Simulation summary

Within DFT-PBEsol, Ga2Al2AsSb3 (space group R3m) is found to have a G_VRH of 32.19 GPa, a VRH Young's modulus of 81.13 GPa, a stiffness matrix element C11 of 104.9 GPa, a stiffness matrix element C12 of 34.67 GPa and a stiffness matrix element C13 of 29.02 GPa.
PtAu (space group P6̄m2) (+1.5% biaxial strain in the (0001) plane) was studied in DFT-PBEsol, where its (0001) out-of-plane strain equals -1.497 %.
rock-salt TiC (space group Fm-3m) was studied in DFT-PBEsol (remark: without LO-TO splitting), where its highest-frequency Γ mode without LO–TO splitting equals 542 cm⁻¹.
Within DFT-r2SCAN, an atomically thin sheet of BiGe₂SbS₅ (+1.5% biaxial strain in its plane) is found to have a nearest-neighbor distance averaged over all atoms of 2.717 angstrom, a thickness between the outermost atoms of 12.63 angstrom, a shortest S–X distance (X in the first shell) of 2.671 angstrom and a largest S–ligand distance in the first coordination shell of 2.988 angstrom.
Within Stillinger-Weber (force field), CdZn4Se5 (space group R3m) is found to have an average volume per atom of 24 Å³/atom.
Within DFT-r2SCAN, Mo₂Ru₂CP₃ (space group P3m1) is found to have an average DOS within approximately ±0.2 eV of the Fermi level of 0.601 states/eV per atom.
GdCuAl (space group P63/mmc) was studied in DFT-PBEsol, where its total magnetic moment per atom equals 2.4 μ_B/atom. In the lab, GdCuAl (Fe2P type, P-62m) shows a saturation moment per atom of 2.33 μB (printed per rare-earth atom).
PbSrHf₂O₆ (space group P4mm) was studied in DFT-PBE, where its minimum optical phonon frequency ω_min at the Γ point (imaginary modes negative) equals -66.08 cm⁻¹, its ⟨ε∞⟩ equals 5.182, its long-wavelength refractive index n∞ averaged over polarisation directions equals 2.276 and its birefringence Δn (ne − no) equals -0.066.
Na₂TaNbO₆ (space group R3) was studied in SevenNet-l3i5 (machine-learned potential), where its bulk modulus B0 equals 109 GPa.
InPN₂ (space group P3m1) was studied in SevenNet-0 (machine-learned potential), where its average volume per atom equals 15 Å³/atom.
Within SevenNet-0 (machine-learned potential), Cu2ScGaO4 (space group P-3m1) is found to have an E_f of -1.9 eV per atom.
Within DFT-PBEsol, aluminum orthotantalate (space group P4̄m2) (remark: doubtful) is found to have a conduction-band effective mass of 0.79 m₀.
A sheet of SnSe (+1.5% biaxial strain in its plane) was studied in HSEsol, where its IP equals 4.9 eV.
tin difluoride (space group P4₁2₁2) (+1.6% uniaxial strain along [100]) was studied in PET-OMat-S (machine-learned potential), where its ΔE vs. the undeformed cell equals 0.130 meV atom⁻¹ and its axial stress under uniaxial loading (tensile positive) equals 0.153 GPa.
tetragonal zircon BiVO4 (space group I41/amd) (+1.2% biaxial strain in the (001) plane) was studied in DFT-PBE, where its ΔE vs. the undeformed cell equals 1.859 meV atom⁻¹ and its mean biaxial stress (tension positive) equals 1.793 GPa.
Within rev-vdW-DF2+U, SrAl₄ (space group I4/mmm) is found to have an average DOS within approximately ±0.2 eV of the Fermi level of 0.250 states/eV per atom.